V-Al compound V5Al2 [C2/m], (100) surface, 9.1 Å thick film | OFR2 (remark: doubtful: it includes the strain energy of another functional's geometry) | specific surface energy: 2.54 J/m²
CsTl2NbTe2Se2 [Fmm2] | r2SCAN meta-GGA | calculated energy gap: 1.50 eV